Task: estimate the MACE-MPA-0 (machine-learned potential) result for tetragonal CoPtPd₂ (I4̄m2).
Answer: bulk modulus K 189 GPa

Q: What does DFT (PBEsol) give for BaCa2Al (Cmcm)?
A: The bulk modulus K is 21 GPa.

Task: estimate the MACE-MPA-0 (machine-learned potential) result for trigonal LaLuGeN₂O₂ (P3m1) (remark: doubtful: the cell is unstable against strain in DFT).
Answer: bulk modulus K 111 GPa

Q: What does PET-OMat-S+D3(BJ) (machine-learned potential) give for tetragonal LiCuHgSiS₄ (I4̄)?
A: The bulk modulus K is 62 GPa.

Q: What does HSE06 hybrid DFT give for cubic Cu₇In (Fm3̄m)?
A: The bulk modulus K is 116 GPa.

Task: estimate the MACE-MPA-0 (machine-learned potential) result for orthorhombic CaLuCuS₃ (Cmcm).
Answer: bulk modulus K 59 GPa

Q: What does DFT (PBEsol) give for monoclinic Na₂AuGaF₆ (C2/m)?
A: The bulk modulus K is 35 GPa.

Task: estimate the DFT (PBEsol) result for orthorhombic TiTa (Pmmn) (at the lattice parameters of TiMo).
Answer: bulk modulus K 207 GPa

Q: What does r2SCAN meta-GGA give for tetragonal W₃Si₂ (P4/mbm) (at the lattice parameters of Nb₃Si₂)?
A: The bulk modulus K is 162 GPa.

Task: estimate the SevenNet-l3i5 (machine-learned potential) result for rhombohedral W₂CoAl₃ (R3̄m).
Answer: bulk modulus K 247 GPa

Task: estimate the HISS result for Mn2P (P63/mmc).
Answer: bulk modulus K 246 GPa

Q: What does r2SCAN meta-GGA give for orthorhombic Al₃Sb₂Se (Immm)?
A: The bulk modulus K is 69 GPa.

Q: What does r2SCAN+D3(BJ) give for monoclinic MnIrO₄ (P2₁) (remark: doubtful)?
A: The bulk modulus K is 70 GPa.

Q: What does DFT (PBEsol) give for tetragonal AuGaTe₂ (I4̄2d)?
A: The bulk modulus K is 56 GPa.

Task: estimate the PET-OMat-S (machine-learned potential) result for tetragonal Pt₆InSb (P4/mmm).
Answer: bulk modulus K 185 GPa

Task: estimate the SevenNet-l3i5 (machine-learned potential) result for NpCl3 (P63/m).
Answer: bulk modulus K 27 GPa

Task: estimate the PET-OMat-S (machine-learned potential) result for tetragonal MgCr₂Pd₉ (I4/mmm) (remark: not the ground state).
Answer: bulk modulus K 106 GPa

Task: estimate the DFT (PBEsol) result for tetragonal Ni₅PdIn₂ (I4/mmm).
Answer: bulk modulus K 177 GPa

Q: What does r2SCAN meta-GGA give for tetragonal Sc₄TaNbCo₆ (I4/mmm)?
A: The bulk modulus K is 128 GPa.

Q: What does r2SCAN meta-GGA give for orthorhombic VCr₂GaB₄ (Pmmm)?
A: The bulk modulus K is 258 GPa.

Q: What does MACE-MPA-0 (machine-learned potential) give for rhombohedral Mg₂IrZnO₆ (R3)?
A: The bulk modulus K is 116 GPa.

Q: What does r2SCAN meta-GGA give for tetragonal RbTl₂TaSe₄ (I4̄2m)?
A: The bulk modulus K is 19 GPa.

Task: estimate the MACE-MPA-0 (machine-learned potential) result for cubic rubidium manganese trichloride.
Answer: bulk modulus K 40 GPa

Task: estimate the r2SCAN+D3(BJ) result for C18H12N2Se2 (P-1) (remark: doubtful: it relaxed to a cell whose proportions differ from the given one's by over 8%).
Answer: bulk modulus K 13 GPa

Task: estimate the r2SCAN meta-GGA result for CaPd3Ge (Imma).
Answer: bulk modulus K 63 GPa

Q: What does r2SCAN meta-GGA give for monoclinic ScTaFeGe₂ (C2/m)?
A: The bulk modulus K is 162 GPa.

Task: estimate the r2SCAN meta-GGA result for tetragonal Sc₄CAs₂ (I4/mmm).
Answer: bulk modulus K 97 GPa

Q: What does DFT (PBEsol) give for cubic Y₃InN (Pm3̄m)?
A: The bulk modulus K is 94 GPa.

Q: What does MACE-MPA-0 (machine-learned potential) give for monoclinic Ca₄Ni₄Pb (C2/m)?
A: The bulk modulus K is 45 GPa.

Task: estimate the SevenNet-0+D3(BJ) (machine-learned potential) result for YTaO4 (P21).
Answer: bulk modulus K 159 GPa

Q: What does PET-OMat-S (machine-learned potential) give for tetragonal Ta₂Ga (I4/mmm) (at the lattice parameters of Ta₂Cd)?
A: The bulk modulus K is 107 GPa.

Task: estimate the DFT (PBEsol) result for monoclinic Ag₂HgSnSTe₃ (Cc).
Answer: bulk modulus K 47 GPa